First-principles data

TASK predicts that interstitial H near the interface of SiO2 on the polar faces of GaN (1.5 Å into the amorphous SiO2 from interface 1, the Ga face, (0001), of GaN against SiO2, bonded to 1 O at charge +1, bonded to 1 Ga at charge -1) (remark: one site in one model; a metastable level in HSE06; the H stays a proton, with its electrons on the stack's own atoms; the same calculation in HSE06 missed its lab check) has a transition level above valence band of GaN (+1/0) of 2.37 eV and a transition level above valence band of GaN (0/-1) of 1.36 eV.
HISS gives an N vacancy near the interface of Si3N4 on the polar faces of GaN (1.4 Å into the GaN from interface 1, the Ga face, (0001), of GaN against Si3N4) (remark: one site in one model; one charge is only metastable; the defect moves or rebonds away from this site; the same calculation in HSE06 missed its lab check) a transition level above valence band of GaN (-1/-3) of 4.33 eV.